Task: estimate the PBE result for zinc-blende CdS (F$\bar{4}$3m) (remark: doubtful: it includes the strain energy of another functional's geometry).
Answer: ΔE relative to the WZ phase 0.29 meV atom⁻¹

Q: What does PET-MAD-S 1.6 (machine-learned potential) give for rock-salt GaN (Fm$\bar{3}$m)?
A: The ΔE relative to the WZ phase is 466.0 meV atom⁻¹.

Q: What does PBE give for InN (P6$_{3}$/mmc)?
A: The ΔE relative to the WZ phase is 380.1 meV atom⁻¹.

Q: What does rigid-ion Morse (force field) give for ZnO (P6$_{3}$/mmc) (remark: doubtful: it includes the strain energy of another functional's geometry)?
A: The ΔE relative to the WZ phase is 344.9 meV atom⁻¹.

Task: estimate the LDA result for AlN (P6$_{3}$/mmc).
Answer: ΔE relative to the WZ phase 266.1 meV atom⁻¹

Task: estimate the AM05 result for cubic BN.
Answer: ΔE relative to the WZ phase -16.48 meV atom⁻¹